With PBE0, we obtain for ordered MgTe0.75Se0.25 [P63mc] (remark: doubtful: it includes the strain energy of another functional's geometry) an energy of mixing ΔE_mix (reference states: MgTe and MgSe, both in space group P63mc) of 9.184 meV atom⁻¹.